DFT results

DFT (r2SCAN) predicts that SnCaBa (Pnma) (remark: without LO-TO splitting) has a top optical phonon of 172 cm-1.